According to r²SCAN+rVV10 with PBEsol's Born charges and ε∞, TiO2 (rutile) ((111) film clamped to the lattice of MoO2, space group C2/c, the ideal rutile cell's axes a ≤ b, single domain at 0 K and fixed strain) (remark: this method missed its lab check; undoped rutile TiO2 comes out much too soft) has a lowest eigenvalue of ε(0) of 53.2, a middle eigenvalue of the static dielectric tensor of 86.5 and a largest principal static dielectric constant of 152. At the HSE06 level, a vacancy on the gallium sublattice neighboring a nitrogen-on-arsenic substitution (V_Ga–N_As) in zincblende GaAs (charge -2, spin 1/2, about C1 symmetry, nucleus: As with 3 Ga at 2.44 to 2.47 Å, with the most spin) (remark: the isotropic part lacks core polarization; in a test radical the isotropic part was over 25% off the all-electron value) shows a Fermi contact hyperfine constant of ⁷⁵As of 440 MHz and a ⁷⁵As anisotropic HFCC (A∥ − A_iso)/2 of 108 MHz. According to transition-state theory on r²SCAN+rVV10 (no better than guessing on published processes), the initial uptake of MoOF4 after the inhibitor (dimethylamino)trimethylsilane (100 Pa; a full layer wherever it stays) on bare Mo(110) versus amorphous Si3N4 with surface densities of 4.3 nm⁻² NH2 and 4.3 nm⁻² NH (precursor at 10 Pa) (remark: this method missed its lab check on sticking probabilities; first steps on ideal surfaces, not a film's selectivity; one patch of a glass that a learned potential made; the slab has a lower form; this approach missed its lab check on selectivity; uptake on Mo(110) may be too high) has a log10 of the ratio of the uptake rate on Mo(110) to that on Si3N4 at 250 °C of 0.0, a log10 of the ratio of the uptake rate on Mo(110) to that on Si3N4 at 400 °C of 0.0 and a log10 of the ratio of the uptake rate on Mo(110) to that on Si3N4 at 550 °C of 0.1. At the HSE06//r²SCAN+rVV10 level, the removal of one surface atom as SiBr3(g) on initially bare Si0.5Ge0.5(100), with buckled dimers (p(2×2)), after adsorbing 8.2 Br per nm² (1.23 nm² cell) (remark: not checked against measurements; a rebuilt layer, which a real surface needn't reach; an upper bound; one random arrangement of the alloy) shows an E_removal (easiest site found, any ligands from the surface) of 1.50 eV. At the r²SCAN+rVV10 level, Mg-Zr co-doped wurtzite AlN with 8.33% Mg and 8.33% Zr on the cation sites (stress-free, one quasi-random Al40Mg4Zr4N48 cell) shows a volume per cation of 21.83 Å3, a c/a ratio of 1.576 and a u_avg (wurtzite internal parameter) of 0.3864. At the ωB97M-V/SMD//B3LYP-D4 level, aqueous-phase rupture of the Ta–N linkage in TaO(OH)2-NHTaO(OH)2, a molecular model of surface-oxidised tantalum nitride, by HF together with H3O⁺ (3 further explicit waters, etchant at 1 mol/L, its parts already together, a path on which the metal first binds the new group) (remark: this method missed its lab check; the change with temperature is unreliable; the metal has fewer neighbors than in many solids, so may react far more easily than its film; the metal may hold too few waters; ωB97M-V's barriers on metals are below measured ones; forms with a further bridge, which can be much lower, were left out) shows a Gibbs free energy of activation ΔG‡ at 80 °C for the greatest climb from the reactants or any previously reached minimum of 54.8 kJ/mol and a base-10 logarithm of the per-bond Eyring rate in s⁻¹ at 80 °C and a pre-associated etchant concentration of 1 mol L⁻¹ of 4.8. At the r²SCAN+rVV10 level, aniline adsorbed on Si(111), with one H on each top Si atom (coverage 0.87 per nm², intact) shows a minimum nonbonded C(ads)···H(surf) distance of 2.69 Å. At the scalar-relativistic LDA level, an isolated pair of neutral Ca and Te atoms (lowest electronic state found, relative to the separate atoms) (remark: not checked against measurements) shows an interatomic potential at 0.25 Å of 10646.4 eV, an interatomic potential at 0.3 Å of 6951.2 eV, an interatomic potential at 0.35 Å of 4685.6 eV, an interatomic potential at 0.4 Å of 3289.5 eV, an interatomic potential at 0.45 Å of 2391.4 eV and an interatomic potential at 0.5 Å of 1791.5 eV. At the PBEsol level, Bi-substituted Mo(110) with 25% Bi in the first atomic layer (remark: the added element's arrangement is assumed) shows an electron work function of 4.16 eV. At the rev-vdW-DF2 level, the reaction Ti(N(CH3)2)2* → Ti(N(CH3)2)* + N(CH3)2* on Si-terminated C49-TiSi2(021) (axes a < c < b) (remark: this method puts whole depositions too far uphill) shows an energy of reaction with all species adsorbed separately of -0.30 eV. At the RPBE level, Mg migration by the vacancy mechanism in Ta in Im-3m (path: the lowest for long-range travel, on Ta's site, paired with a vacancy of Ta) (remark: a rival form or path lies close; the same calculation in PBEsol missed its lab check) shows an activation volume for migration (positive when the barrier increases with pressure) of 0.6 Å3, a biaxial strain sensitivity of the activation energy for migration, (110) plane, tension positive, signed minimum over orientations of -56 meV/%, a highest slope of migration energy vs. tensile biaxial strain in the (110) plane among hop orientations of 47 meV/%, a minimum strain derivative of the migration barrier over orientations, uniaxial stress along [100] (tensile strain positive) of -3 meV/% and a largest (most positive) strain coefficient of the migration energy among orientations, under uniaxial tension along [100] of 1 meV/%. According to r²SCAN+rVV10, the band of the Hf-F stretch of F bonded to Hf (mixed with the antisymmetric Hf-O stretch of O bonded to three Hf; one mode per cell) on a-HfO2 (6.7 F/nm²) (1.2 nm² cell) (remark: not checked against measurements; one small patch, and a learned potential made the glass) has an infrared intensity I_⊥ (per cell, field perpendicular to the surface plane) of 150 km/mol. According to PW6B95-D3(BJ)//ωB97X-D3(BJ), the gas-phase reaction Si(CH3)2(N(CH3)2)2 + HOSiH2OSiH2OH → Si(CH3)2(N(CH3)2)(OSiH2OSiH2OH) + HN(CH3)2 (path: proton relay through the neighboring OH; second reactant: a molecular model of a pair of neighbouring silanols; surface modeled: silica) (remark: not checked against measurements; the direct proton transfer may be lower; a far lower saddle may exist) has a singlet TS enthalpy relative to isolated reactants (T = 298 K) of 63.1 kJ/mol. According to LAK on r²SCAN geometries, an O atom (of a hydroxyl; neighbours Zn at 2.08 Å (which has 4 O), Zn at 2.08 Å (4 O), Zn at 2.23 Å (4 O); H at 0.971 Å; 0.97 Å from the defect) at interstitial H (charge +1; as a hydroxyl; nearest metals Zn at 2.5 Å, Zn at 2.6 Å, Zn at 2.6 Å, Zn at 2.7 Å and Zn at 2.7 Å) in amorphous oxide of In and Zn in the atomic ratio 1:1 (remark: such values missed their lab check; a learned potential made the glass; the structure isn't a minimum in HSE06; includes a lasting rearrangement of the glass) has a ¹⁷O quadrupolar coupling constant C_Q of -5.90 MHz and an asymmetry parameter of the nuclear quadrupole interaction of 0.35. According to ωB97M-V/SMD//B3LYP-D4, the aqueous oxidation of the Si-Si bond of SiH(OSiH3)(SiH3)-SiH3 (a cluster model of silicon's native oxide) by H2O2 (3 further explicit waters, etchant at 1 mol/L, multistep oxidation) (remark: this method missed its lab check; in ωB97M-V/SMD it lies below a neighboring minimum, so is no barrier from that side) has a G(TS1) − ΣG(isolated reactants) at 25 °C (Si–O bond formation and 2 H transfers) of 72.9 kJ/mol. According to rev-vdW-DF2//r²SCAN+rVV10, the reaction Al(CH3)3(g) → Al(CH3)2* + CH3* (dissociative adsorption; Al(CH3)2 goes to the As atom and CH3 to the In atom) at two bonded surface atoms (bare In and bare As) on clean (110)-oriented InAs surface (1.57 nm² cell) (remark: r2SCAN+rVV10 missed its lab check on barriers) has an E_a from the adsorbed state of 0.54 eV, an E_TS relative to separated reactants of -0.45 eV and an E_a,rev of 0.36 eV. According to PBEsol ΔSCF on r²SCAN+rVV10 geometries, a surface Co atom (bonded to 9 Co, and to 3 C of the adsorbate; 0.3 Å above the adsorbate-free surface's top heavy atom) beside intact adsorbed hexafluorobutadiene on pristine Co(0001) (coverage 1.19 per nm²) (remark: its lab check passed, but had no case like this; about the mean of a spin-split line) has a XPS chemical shift of Co 2p3/2 from the substrate component of 0.12 eV. At the CCSD(T)//ωB97X-D3(BJ) level, the gas-phase ion-pair formation e⁻ + BCl2(OSiH3) → BCl2⁺ + SiH3O⁻ + e⁻ (remark: not checked against measurements) shows a thermodynamic threshold (T = 0 K) of 10.53 eV. According to ωB97M-V//ωB97X-D3(BJ), gaseous IrCp(C4H6) (name: (butadiene)(cyclopentadienyl)iridium) (remark: not checked against measurements) has a vertical ionization energy of 7.29 eV and an adiabatic ionization potential of 6.82 eV. According to LAK + Landauer transport, the (10-11)[1-210] symmetrical tilt boundary in hexagonal close-packed osmium (remark: the same calculation in r2SCAN missed its lab check) has a resistance–area product (RA) of 0.362 fΩ m², a mean electron reflection probability of 31.9 % and a conductance per area from the Landauer formula of 0.8800 ×10¹⁵ S/m². According to r²SCAN-D4//ωB97X-D3(BJ), the gas-phase reaction MoO2Br2 + cyclo[OSiH2OSiH2OSiH2] → MoO2(OSiH2OSiH2OSiH2Br)Br (second reactant: a molecular model of a siloxane ring of three Si; surface modeled: silica) (remark: not checked against measurements) has an enthalpy of reaction at 298 K of -5.7 kJ/mol. According to HSE06, Ru on Cd's site in wurtzite CdSe in P63mc has a highest thermodynamically stable charge state of 2 e and a lowest stable defect charge state of 0.00 e. At the PBE0-D3(BJ)//ωB97X-D3(BJ) level, the F⁻ + FeF(CO)2⁺ ion-pair channel of gas-phase FeF2(CO)2 under electron impact (remark: not checked against measurements) shows a thermodynamic threshold (T = 0 K) of 8.84 eV. At the RPBE-D3//r²SCAN+rVV10 level, GaMe3 adsorbed on 4H-SiC(0001), with one OH on each top Si atom (coverage 1.02 per nm², intact) (remark: not checked against measurements; an idealized termination) shows an E_ad (negative values indicate attraction to the surface) of -0.47 eV. At the HSE06 level, Al on Hf's site next to a vacancy of O in HfZrO4 in Pc (polar orthorhombic phase, Hf and Zr in alternate (001) planes, charge +2, spin 1/2, on the O site with 2 Hf and 2 Zr at a mean 2.19 Å, about C1 symmetry, nucleus: Zr with 6 O at 2.01 to 2.23 Å, 3.22 Å from the atom with the most spin) (remark: the isotropic part is numerically unsure by about 3 MHz; the isotropic part lacks core polarization) shows a ⁹¹Zr Fermi contact term A_iso of 3.18 MHz. According to transition-state theory on r²SCAN+rVV10, the reaction Ru(EtCp)(dmpd) → Ru(dmpd)* + EtCp* (Ru(EtCp)(dmpd) = (2,4-dimethylpentadienyl)(ethylcyclopentadienyl)ruthenium) at a full inhibitor layer of 3-hexyne (bound by hexyne → C6H9* + ½ H2; 2.8 per nm²) on TiN(100) (clean surface) (1.78 nm² cell, gas at 10 Pa) (remark: not checked against measurements; a surface atom is drawn up, over an unknown barrier; from a constrained structure, not a true saddle; the final products' energy is unknown; with estimated vibrations) has a log10 of net reaction events per site per second at 150 °C, disregarding competing reactions of -50.9, a log10 of net reaction events per site per second at 250 °C, disregarding competing reactions of -41.4 and a log10 of net reaction events per site per second at 350 °C, disregarding competing reactions of -34.9. According to a collision-limit estimate on ωB97M(2)//PBE0-D3(BJ), the gas-phase reaction PMeCl2 → PCl2 + Me (remark: not checked against measurements) has a log10 of the upper-bound first-order rate constant (s⁻¹) in the high-pressure limit at 200 °C of -14.8, a log10 of the upper-bound first-order rate constant (s⁻¹) in the high-pressure limit at 300 °C of -9.0 and a log10 of the upper-bound first-order rate constant (s⁻¹) in the high-pressure limit at 400 °C of -5.0. At the ωB97M-V/SMD//B3LYP-D4 level, the aqueous cleavage of the Si-O bond of Si(OH)2-O in the ring Si(OH)2O(SiH2O) (a cluster model of strained SiO2) by HF with H3O⁺ (3 further explicit waters, etchant at 1 mol/L, its parts already together, associative path) (remark: this method missed its lab check; in ωB97M-V/SMD it lies below a neighboring minimum, so is no barrier from that side) shows a ΔG‡ of the second TS (Si–O scission with H transfer, 25 °C) measured from the separated reactants of -19.1 kJ/mol. At the HSE06 on r²SCAN+rVV10 geometries level, zinc-blende-type ZnO alloyed with Ca at a cation fraction of 50% (stress-free, one quasi-random Zn24Ca24O48 cell) (remark: not checked against measurements) shows an energy relative to the wurtzite phase of 73.6 meV per formula unit. According to RPBE//r²SCAN+rVV10, the reaction F(g) → F(surface) on Al(111) surface carrying 3.6 adsorbed fluorine atoms per nm², with no termination before adsorption (0.83 nm² cell) (remark: r2SCAN+rVV10 missed its lab check; a rebuilt layer, which a real surface needn't reach) has a cumulative average reaction energy up to this coverage, starting from zero of -4.90 eV. According to rev-vdW-DF2, the reaction Al(N(CH3)2)* → Al* + N(CH3)2* on Al/Ni-terminated NiAl(110) precovered with 6.4 O per nm² (0.94 nm² cell) (remark: this method missed its lab check on clean surfaces' barriers; the surface itself rearranges; the search may have missed a lower arrangement of the layer) has an intrinsic activation energy of the surface step, from the adsorbed reactant of 1.47 eV, a reverse reaction barrier with respect to separately adsorbed products of 0.73 eV and a transition-state energy relative to that on the clean surface, both referenced to the gas phase of -0.50 eV. At the binary-encounter-Bethe (BEB) theory on Hartree-Fock orbitals with an ωB97M-V threshold level, gaseous Sn(NMe2)2 (name: bis(dimethylamido)tin) (remark: not checked against measurements) shows a total EI cross section (50 eV) of 19.1 Å², a total EI cross section (70 eV) of 20.0 Å², a total EI cross section (100 eV) of 19.2 Å², a total EI cross section (200 eV) of 15.0 Å², a total EI cross section (500 eV) of 8.69 Å² and a total EI cross section (1000 eV) of 5.24 Å².